Simulation summary

AsGaIn≡As• near Al$_{2}$O$_{3}$ on As-terminated In$_{0.5}$Ga$_{0.5}$As(001), 1.3 Å into the In0.5Ga0.5As from interface 1, the upper As-terminated (001) face of In0.5Ga0.5As against Al2O3, total charge 0, reaction: As-H + NH3 → As-NH2 + H2
functional: r2SCAN + harmonic transition-state theory
remark: one path at one site in one model; may include a change elsewhere in the stack; only H's modes are counted, with one too many at the saddle; no tunnelling; not checked against measurements
kinetic isotope effect on the forward rate, hydrogen over deuterium (at 125 °C): 1.6
kinetic isotope effect on the forward rate, hydrogen over deuterium (at 400 °C): 1.3
kinetic isotope effect on the reverse rate, hydrogen over deuterium (at 125 °C): 0.7
kinetic isotope effect on the reverse rate, hydrogen over deuterium (at 400 °C): 1.0